Simulation summary

NiPo$_2$Cl (R$\bar{3}$m, rhombohedral) was studied in r2SCAN meta-GGA, where its formation energy equals -0.37 eV per atom.